DFT results

| Formula | Space group | Theory | Clean-limit coherence length (r2SCAN) [nm] | r2SCAN London penetration depth λ_L in the clean limit [nm] | Electron–phonon coupling constant times mean square phonon energy in r2SCAN [meV²] | ω_log (r2SCAN) [meV] | Pair-breaking current density in the absence of defects [MA/cm²] |
|---|---|---|---|---|---|---|---|
| orthorhombic Er₄Pt₃Ga | Pmm2 | r²SCAN | 1604 | 65 | 54 | 9.1 | 1 |